DFT results

orthorhombic TiBaO$_3$, -1% biaxial strain parallel to (001); PET-OMAD-S (machine-learned potential); strain-induced change in total energy 2.728 meV per atom; mean in-plane stress (negative in compression) -3.492 GPa
Al4PN3 (P-43m); r²SCAN+D3(BJ); empirically estimated Vickers hardness 14.50 GPa; aggregate compressional wave velocity V$_P$ 9.886 km s⁻¹; transverse sound velocity v$_t$ of the polycrystalline aggregate 5.641 km s⁻¹; Debye temperature Θ$_D$ from the average sound velocity 805.5 K
Sn$_2$CaLi (F-43m, #216); GGA-PBE; average DOS within approximately ±0.2 eV of the Fermi level 0.464 states/eV per atom; average electron speed at the Fermi level 5.597 10⁵ m/s
TiWSSe$_3$ (P3m1, #156), -4.5% biaxial strain parallel to (0001); PBE+D3(BJ); unit-cell parameter a 3.165 Å; c 12.74 Å; volumetric mass density 7.525 g/cm3; mean nearest-neighbor separation 2.476 Å; min. Se–1NN distance 2.507 Å; longest Se bond length in the first coordination shell 2.525 Å